Calculated properties

Compound, Space group, System, Method, Remark, DOS within ~0.4 eV of EF [states/eV per atom]
As3CS3Sc8, R-3m, "Si at the As position (SiAs), substitution level 1/6", r2SCAN+D3(BJ)-ATM, -, 0.499
NiPt3Si4Zr2, P-4m2, "neutral Ni-site vacancy (VNi), 40-site supercell", GGA-PBEsol, "doubtful: the average over energy may be far from the value at the Fermi level itself, and can even change the other way", 0.367